Compound, System, Functional, Remark, Activation barrier from the separately adsorbed reactants [eV]
the reaction Ru(tmm)(CO)3* + O* → Ru(CO)3* + CH2C(CH2)CH2O* on Ru(0001) precovered with 10.1 O per nm², "1.59 nm² cell, tmm: trimethylenemethane", rev-vdW-DF2, "this method missed its lab check on clean surfaces' barriers; the barrier may be far too high, as the path may not begin at the reactant's lowest pose; the barrier may be too low, as DFT didn't follow the whole path; DFT didn't follow the whole path", 2.25